Computed values

PtCoAl in I4mm, tetragonal / DFT (PBE) / density of states within about 0.2 eV of the Fermi level: 1.130 states/eV per atom / mean Fermi velocity: 2.448 10⁵ m/s / spin polarisation near the Fermi level: -58.19 % / largest spin moment on one atom: 0.976 μB